Simulation summary

Q: What does the study of a defect (r2SCAN, against HSE06's band edges) give for Mo on Ti's site in pre-perovskite PbTiO3 [I4/m]?
A: The defect's formation energy in mid-gap, under the growth that favours it is -0.50 eV.